Calculated properties

Q: What does DFT-PBE give for trigonal C2 Si1 Zr1 [P3m1, #156]?
A: The formation energy is -0.09 eV/atom.

Q: What does DFT-PBEsol give for the (010) facet of orthorhombic intermetallic NbW [Cmme, #67] (4.5 Å film)?
A: The mean distance to the nearest neighbour is 2.654 Å, the distance between the film's outermost nuclei is 2.289 Å and the shortest distance between two atoms is 2.537 Å.

Task: estimate the DFT-PBEsol result for a neutral missing K atom (8-fold site) in orthorhombic F1 K2 O3 P1 [Pnma, #62] (28-atom cell).
Answer: calculated widest gap near the Fermi level 4.832 eV and calculated gap between filled and empty levels 0.000 eV

Task: estimate the revTPSS result for the (11-20) facet of rhombohedral ordered SnSe0.5Te0.5 [R-3m, #166] (6.5 Å film).
Answer: calculated band gap 0.00 eV

Q: What does MACE-MPA-0 (machine-learned potential) give for tetragonal gadolinium yttrium nitride GdYN2 [P4/mmm, #123]?
A: The elastic constant C44 is 117.7 GPa.

Task: estimate the DFT (LDA) result for rhombohedral C1 Pt1 Si1 Sn1 [R3m, #160].
Answer: density of states within about 0.4 eV of the Fermi level 0.321 states/eV per atom

Task: estimate the rev-vdW-DF2 result for a sheet of FeOCl [Pmmn] (2 layers) (remark: not the ground state).
Answer: density of states within about 0.2 eV of the Fermi level 1.039 states/eV per atom, spin polarisation near the Fermi level -45.68 % and largest spin moment on one atom 3.358 μB

Task: estimate the SevenNet-0 (machine-learned potential) result for orthorhombic intermetallic LaCeNi5Cu5 [Amm2, #38].
Answer: formation energy -0.25 eV/atom